Computed values

Q: What does PBEsol give for monoclinic Pb2BaTe3 (C2/m)?
A: The V/N is 36.2 A^3/atom.

Task: estimate the rMS-RPBEl result for tetragonal Cu4YAs2(1 0 0) surface (P4_2/mnm) (slab thickness = 11.0 Å).
Answer: WF 4.42 eV

Q: What does SevenNet-0 (machine-learned potential) give for trigonal SnAuAs(11-20) surface (P3m1) (slab thickness = 7.8 Å)?
A: The surface energy γ is 0.26 J/m^2.

Task: estimate the HISS result for the (010) surface of Mn2Co3Si (Cmmm) (6.0 Å film) (remark: doubtful).
Answer: WF 4.25 eV

Q: What does optB86b-vdW give for the neutral point defect B_{i} in hexagonal SnTaSe2 (P6_3/mmc) (32-atom supercell, elemental reference states) (remark: doubtful: it includes the strain energy of another functional's geometry)?
A: The formation enthalpy is 2.21 eV.

Q: What does r2SCAN give for the point defect C_{Ge} (next to 2 Ge, 2 Ta and 7 V) in hexagonal V7Ta3Ge6 (P-62m) (site fraction 1/12)?
A: The ΔE_sub is 1.65 eV.

Q: What does HSE06 give for orthorhombic Au2CsP (Cmcm)?
A: The calculated smallest direct gap is 1.683 eV.

Task: estimate the r2SCAN result for rhombohedral RhInSr3O6 (R-3c).
Answer: unit-cell parameter a 9.632 angstrom and length of lattice vector c 11.43 angstrom